DFT results

Q: What does PBEsol at r²SCAN's lattice give for S on O's site in alpha-quartz SiO2 (space group P3221) (charge +1, C1 symmetry, atom: the defect's S, with 2 Si as neighbours)?
A: The largest wavenumber from the one-atom partial Hessian (rest of the lattice frozen) is 389 cm^-1.

Task: estimate the RPBE at r²SCAN's lattice result for C substituting for N complexed with a N vacancy (CN–VN) in wurtzite AlN (space group P63mc) (charge +3, Cs symmetry, atom: the defect's C, with 4 Al as neighbours).
Answer: largest wavenumber from the one-atom partial Hessian (rest of the lattice frozen) 779 cm^-1

Task: estimate the r2SCAN meta-GGA result for F on S's site next to N on S's site in 2H-MoS2 (space group P63/mmc) (2H polytype, at the measured lattice, charge -1, Cs symmetry, atom: the defect's N, with 3 Mo as neighbours).
Answer: largest wavenumber from the one-atom partial Hessian (rest of the lattice frozen) 576 cm^-1, ν̃_E (intermediate-stiffness axis, all other atoms fixed) 573 cm^-1 and single-atom vibrational frequency in the softest direction with all other atoms frozen 522 cm^-1

Task: estimate the r2SCAN meta-GGA result for C on B's site next to C on B's site in h-BN (space group P63/mmc) (at the measured lattice, charge +1, C2v symmetry, atom: one of the defect's two C, with 3 N as neighbours).
Answer: largest wavenumber from the one-atom partial Hessian (rest of the lattice frozen) 1171 cm^-1, ν̃_E (intermediate-stiffness axis, all other atoms fixed) 1157 cm^-1 and single-atom vibrational frequency in the softest direction with all other atoms frozen 435 cm^-1